Calculated properties

hcp Ru asymmetric 64° GB (8 -9 1 12)/(3 2 -5 -18) with interstitial C, ML-potential energy ranking 78 of 106 (1 = lowest energy), solute loading 0.8 atoms per nm² by r²SCAN (remark: it moved off that site as it relaxed) -> minimum C-Ru internuclear distance 1.95 Å, net Bader charge of the C solute atom -0.79 e, V_Vor of solute C 10.2 Å³